Calculated properties

| Compound | Symmetry | System | Method | Result |
|---|---|---|---|---|
| tetragonal Rb2GeF4Br2 | I4/mmm | +1.5% biaxial strain in the (100) plane | r2SCAN | strain energy 1.149 meV/atom; ⟨σ∥⟩ (tension positive) 0.480 GPa |
| trigonal Cd2Al2Se5 | P-3m1 | - | HSE06+D3 | theoretical Eg (direct) 1.346 eV |
| orthorhombic MgZn3Se3Te | Amm2 | - | r2SCAN+D3(BJ) | mh* (harmonic average over directions) 0.293 m_0 |
| monoclinic Cs2Ag2HfSe2S2 | C2 | - | PBEsol | longitudinal wave velocity of the polycrystalline aggregate 2.796 km/s; vt (polycrystal) 1.573 km/s; Debye temperature from elastic wave velocities 169.3 K |